Within r2SCAN+rVV10, a free-standing cubic (P-43m) HfO2(111) slab with 5 cation layers (at -4.5% biaxial strain, bare, held to its symmetry) (remark: not checked against measurements) is found to have an energy of the equally strained crystal that it was cut from relative to the bulk monoclinic (P21/c) phase without strain of 257.5 meV per cation.